Al<sub>4</sub>CN<sub>2</sub>O (space group I-42m, no. 121), under an applied pressure of 6 GPa by TM -> theoretical min. direct gap 2.501 eV
Ba<sub>2</sub>SrWO<sub>6</sub> (space group C2/m, no. 12) by HSE06 -> theoretical min. direct gap 4.500 eV
NaTaOCl<sub>4</sub> (space group C2, no. 5), -1.6% equibiaxial strain in (100) by DD-RSH-CAM -> theoretical min. direct gap 5.225 eV
Ga<sub>3</sub>Al<sub>2</sub>P<sub>2</sub>Sb<sub>3</sub> (space group R3m, no. 160), +1% equibiaxial strain in (0001) by mTASK -> theoretical min. direct gap 1.574 eV